Calculated properties

* RhCoAl2 (Fm-3m), Fe substituting for Co, 1 in 8: HSE06 near-Fermi-level density of states (DOS, window half-width ≈ 0.4 eV) 0.166 states/eV per atom
* Si4C3Ge (Pm), neutral C-on-Si antisite (next to 3 C and 1 Ge), 32-atom cell, from the pure elements: r2SCAN (remark: doubtful: a reported test of magnetic order or of stability may not show what is said of it) formation energy E_f 2.53 eV
* monoclinic BaMnGa2Ge (P2/m), substitutional Pb on the Ge site (PbGe), substituted fraction x = 1/6: vdW-DF-C09 near-Fermi-level density of states (DOS, window half-width ≈ 0.4 eV) 0.435 states/eV per atom, spin polarization near EF 3.08 %, total spin magnetic moment of the cell 1.812 Bohr magnetons, maximum local spin moment 1.779 Bohr magnetons
* tetragonal CaPb4Te4Se (I4/m): HSE06 cell volume per atom 33.2 A^3/atom
* tetragonal BaPdSn3 (I4mm), (100) surface plane, 9.8 Å slab: vdW-DF-cx (remark: doubtful: it includes the strain energy of another functional's geometry) γ_surf 0.83 J/m2
* cubic Rb2NbCl6 (Fm-3m), (111) surface plane, 17.2 Å slab: PBEsol+DMFT maximum dynamically screened moment of a d shell in the paramagnetic state 0.923 Bohr magnetons, largest unscreened (instantaneous) d-shell local moment 1.592 Bohr magnetons
* Hf2PtAl2 (P4/mbm), Zn substituting for Al, 1 in 16: HSE06 near-Fermi-level density of states (DOS, window half-width ≈ 0.4 eV) 0.287 states/eV per atom
* hexagonal KCuS (P6_3/mmc): HSE06 theoretical largest spacing between adjacent energy levels near the Fermi level 1.682 eV, theoretical energy of the lowest unoccupied state relative to the highest occupied state 1.682 eV
* orthorhombic GeSi9C2 (Pmm2), substitutional P on the Si site (PSi) (site 2 of 9), substituted fraction x = 1/36: r2SCAN cell length a 3.602 Å, b-axis lattice constant 3.608 Å, c-axis length 15.20 Å, ⟨dNN⟩ (dopant site, 4-fold coordination) 2.286 Å, relative change in mean atomic volume -0.560 %
* monoclinic Ga2AlAs3 (C2), (100) surface plane, 6.0 Å slab: HSE06 avg. NN distance rNN 2.444 Å, geometric slab thickness excluding atomic radii 4.475 Å, minimum interatomic distance 2.431 Å
* monoclinic In3GaSe2S2 (Pm), substitutional As on the S site (AsS) (site 1 of 4), substituted fraction x = 1/8: HSE06+D3(BJ) theoretical largest spacing between adjacent energy levels near the Fermi level 1.017 eV, theoretical energy of the lowest unoccupied state relative to the highest occupied state 0.000 eV
* MnFe9CoPt (P4mm), Ag substituting for Fe (site 2 of 6), 1 in 18: r2SCAN+rVV10 (remark: doubtful: it includes the strain energy of another functional's geometry) energy of substitution 1.58 eV
* Au3Sn2Sb2 (C2/m), Li substituting for Au (7-fold site), 1 in 12: LDA (remark: doubtful: it includes the strain energy of another functional's geometry) energy of substitution -0.18 eV
* monoclinic Cs2LaBiSe4 (P2/m): r2SCAN enthalpy of formation -1.50 eV atom⁻¹
* β-lithium iron phosphate, neutral antisite P on the Li sublattice (PLi), 28-atom supercell, referenced to the pure elements: PBEsol formation energy E_f 6.56 eV
* monoclinic BaScAuTe3 (P2_1/m): r2SCAN average electron effective mass 0.45 m0
* YSi3 (I4/mmm), Mo substituting for Y (site 2 of 2), 6.25% Mo: MS-B86bl near-Fermi-level density of states (DOS, window half-width ≈ 0.4 eV) 0.345 states/eV per atom
* tetragonal YSc2ZrSb2 (I4mm): HSE12s theoretical Eg 0.00 eV
* Pd2AuZn, (110) film, ca. 9 Å thick, outermost gold exchanged for silver: PBEsol near-Fermi-level density of states (DOS, window half-width ≈ 0.2 eV) 0.271 states/eV per atom
* Sc3GaO, (110) film, about 13 Å thick (on the ordered crystal's own axes), with Bi for the outermost Sc: PBEsol avg. NN distance rNN 2.330 Å, distance between the outermost atomic planes 12.52 Å, substituent–host nearest-neighbor distance in the film 2.819 Å
* orthorhombic SrHN (Pnma), (110) surface plane, 10.4 Å slab: r2SCAN geometric slab thickness excluding atomic radii 10.43 Å, minimum interatomic distance 1.027 Å
* monoclinic AcCN2F (P2_1/m), neutral interstitial C (C_i), 40 atoms/cell: r2SCAN total spin magnetic moment of the cell 2 Bohr magnetons, maximum local spin moment 0.295 Bohr magnetons
* monoclinic InAlPSb (Cc): TASK theoretical Eg 1.85 eV
* wurtz-stannite Ag2CdSiS4, substitutional Zn on the Cd site (ZnCd), substituted fraction x = 1/4: r2SCAN cell length a 7.551 Å, b-axis lattice constant 7.056 Å, c-axis length 6.561 Å, ⟨dNN⟩ (dopant site, 4-fold coordination) 2.367 Å, relative change in mean atomic volume -1.781 %